When CHOH adsorbed on Mo(110) precovered with 7.1 CO per nm² (1.12 nm² cell) is calculated with r2SCAN+rVV10//rev-vdW-DF2 (remark: the same calculation in rev-vdW-DF2 missed its lab check on clean surfaces), the formation energy (against CH4(g), H2O(g) and H2(g)) is 1.12 eV.

We ran rev-vdW-DF2 on CO-precovered Ir(211) (9.1 CO per nm²) with adsorbed CHOH (slab cell with a surface area of 1.09 nm²) (remark: this method missed its lab check on clean surfaces) and found that its formation energy (against CH4(g), H2O(g) and H2(g)) is 1.34 eV and its change in adsorption energy from the clean surface (positive if weaker) is 0.89 eV.

We ran optB88-vdW//rev-vdW-DF2 on CH₂OH on Rh(111) in the presence of preadsorbed Cp (1.9 × 10¹⁴ cm⁻²) (slab cell with a surface area of 1.57 nm²) (remark: the same calculation in rev-vdW-DF2 missed its lab check on clean surfaces) and found that its formation energy (against CH4(g), H2O(g) and H2(g)) is 0.97 eV.